Simulation summary

We ran TM on a neutral N interstitial in Mg9In2Al in P4/mmm (48-atom cell) and found that its density of states within about 0.4 eV of the Fermi level is 0.413 states/eV per atom.

When substitutional cadmium on the aluminum site (site 2 of 2) in tetragonal HgAl2Te4 in I-4, no. 82 (1 out of 10) is calculated with DFT-r2SCAN, the calculated widest gap near the Fermi level is 1.487 eV and the calculated gap between filled and empty levels is 0.000 eV.